Simulation summary

1. amorphous GeS2, reaction Ge-S + HBr → Ge-Br + H-S of one molecule with one Ge-S bond, at one 2.21 Å bond picked as typical, with the attacked Ge bonded to 4 S, and the leaving S to 2 Ge at an angle of 98° to the bond, with the molecule beside it, before it reacts: r2SCAN+rVV10 (remark: a learned potential made the glass) distance from the attacked Ge to the leaving S 2.19 Å, distance from the attacked Ge to the molecule's Br 4.30 Å, distance from the molecule's Br to the transferred H 1.47 Å, distance from the leaving S to the transferred H 3.05 Å